Computed values

Li2CaThCl8 (P-1)
functional: r²SCAN+rVV10
number of electrons in occupied 6d states per Th atom: 2.0
number of electrons in occupied 5f states per Th atom: 0.6
centre of gravity of the occupied Th 5f states with respect to the top of the valence band: -1.12 eV
number of electrons in occupied 3p states per Cl atom: 5.6
centre of gravity of the occupied Cl 3p states with respect to the top of the valence band: -1.28 eV

SnNb2Te4 (P21/c)
functional: r²SCAN+rVV10
number of electrons in occupied 5s states per Sn atom: 1.4
centroid of the occupied Sn 5s PDOS (E_F = 0): -8.16 eV
number of electrons in occupied 5p states per Sn atom: 2.5
number of electrons in occupied 4d states per Nb atom: 4.4
centroid of the occupied Nb 4d PDOS (E_F = 0): -2.69 eV
number of electrons in occupied 5s states per Te atom: 1.8